Simulation summary

tetragonal Li$_{2}$InGaO$_{4}$ (I$\bar{4}$, #82), at 3 GPa by B3PW91 => computed band gap E$_{g}$ 4.27 eV
Au3Sn4 (C2/m) by r²SCAN => computed band gap E$_{g}$ 0.00 eV
monoclinic MgBiSbF$_{8}$ (Cm, #8) by LAK => computed band gap E$_{g}$ 4.98 eV
trigonal Mg$_{2}$HgZn$_{5}$Te$_{8}$ (P3m1, #156) by GW (G0W0 from PBEsol) => computed band gap E$_{g}$ 1.37 eV
rhombohedral LuGaO$_{3}$ (R32, #155) by HSE06 => computed band gap E$_{g}$ 4.91 eV
hexagonal Rb$_{2}$AuCuTe$_{2}$ (P$\bar{6}$m2, #187) by PBE0-1/3 => computed band gap E$_{g}$ 1.55 eV
orthorhombic V$_{4}$NiPd (Cmmm, #65) by HSE06 => computed band gap E$_{g}$ 0.00 eV
K3NaS2 (P-4m2) by HSE06 => computed band gap E$_{g}$ 3.21 eV